Simulation summary

compound & space group & theory & result \\
\hline
cubic Rb2LiRhI6 & Fm-3m & r²SCAN & theoretical bandgap 0.7 eV \\
monoclinic SrZrGeO5 & C2/c & PBEsol, from the elastic constants & polycrystalline P-wave velocity V_P 5.73 km/s; polycrystalline transverse sound velocity 3.01 km/s; θ_D from the elastic constants C_ij 399 K \\